DFT results

Calculations on P(i) in HfZrO4 (Cmmm) with HSE (remark: a lower state may be missing; a charge may not be stable; this method missed its lab check on levels) yield a zero phonon line (hole capture at charge -4) of 4.80 eV, a relaxation energy (hole capture at charge -4) of 0.65 eV, a mean phonon energy (hole capture at charge -4) of 64 meV, a lower bound on the Huang Rhys factor (hole capture at charge -4) of 10.2, a classical barrier to nonradiative capture (hole capture at charge -4) of 6.66 eV and an emission peak if radiative (hole capture at charge -4) of 4.15 eV.
With HSE, we obtain for Pb(Zn) in ZnInGaO4 (R3m) (remark: a charge may not be stable) a zero phonon line (hole capture at charge +1) of 2.04 eV, a relaxation energy (hole capture at charge +1) of 1.02 eV, a mean phonon energy (hole capture at charge +1) of 63 meV, a lower bound on the Huang Rhys factor (hole capture at charge +1) of 16.0, a classical barrier to nonradiative capture (hole capture at charge +1) of 0.26 eV and an emission peak if radiative (hole capture at charge +1) of 1.02 eV.